When the reaction Si(NH2)(g) + e⁻ → Si⁻(g) + NH2(g) is calculated with r2SCAN-D4//ωB97X-D3(BJ) (remark: not checked against measurements), the thermochemical threshold energy at 0 K is 2.77 eV.